Calculations on Mg5Pd6Sn (space group Cmmm, No. 65) with r2SCAN yield a shear modulus of 30.1 GPa, a Young's modulus of 82.8 GPa, a Poisson's ratio of 0.38, a calculated density of 7.57 g cm⁻³, a modulus of hydrostatic compression of 110 GPa and a universal elastic anisotropy index of 7.2.